First-principles data

Cd4(SH)S3Cl (P21/m) by HSE06+D3 → volume 23 Å³ per atom
AgIn3Sb2Te2 (P-4m2), (001) surface by HSE06, as a correction to r2SCAN+rVV10 → ionization potential from the HSE06 hybrid functional 5.07 eV, depth of the HSE06 conduction band edge below the vacuum level at the most stable surface 4.45 eV
rhombohedral lead metastannate (R-3) by r2SCAN → ΔEf -1.6 eV atom⁻¹
tetragonal C3A (I4/mmm) by HSE06 → computed bandgap 4.2 eV
cubic Rb2Ge2Se5 (P-43m) by r2SCAN+rVV10 → total magnetic moment per atom 0.0 Bohr magnetons per atom
triclinic LaYB2O6 (P-1) by r2SCAN → total magnetic moment per atom 0.0 Bohr magnetons per atom
orthorhombic Li4Ta3Mo4Re3N16 (Amm2), (311) face by PBEsol (remark: may be polar) → surface energy γ 2.3 J m⁻²
CaCu15ZnGa15Te32 (P1) by HSEsol → volume 27 Å³ per atom
tetragonal ThNH (P4/nmm) by HSE06 → computed direct band gap 2.59 eV, computed band gap with SOC 2.57 eV
orthorhombic BiRhO3 (Pnma) by r2SCAN → volume 12 Å³ per atom
monoclinic Ru3O3F8 (C2/c) by r2SCAN → ΔEf -1.6 eV atom⁻¹
Na2CeO3 (C2/m), (021) surface by r2SCAN → surface energy γ 0.7 J m⁻²
cubic MoBe2 (Fd-3m), (110) face by r2SCAN → surface energy γ 3.4 J m⁻²
trigonal FeCo3Al2 (P-3m1) by r2SCAN → volume 11 Å³ per atom
cubic Ir5Si11 (Im-3m) by r2SCAN → total magnetic moment per atom 0.0 Bohr magnetons per atom
YHf3N4 (P63/mmc) by r2SCAN → volume 12 Å³ per atom